Calculated properties

- RuO₃* dissociation to RuO₂* + O* over the Ru/Si-terminated CsCl-type RuSi(110) slab: harmonic transition-state theory on rev-vdW-DF2 (remark: this method missed its lab check on barriers; the surface itself rearranges; only an estimate, as no saddle converged; a reactant or product has no intact minimum) log10(k_rev/s⁻¹) at 300 °C, per site at unit coverages 3.6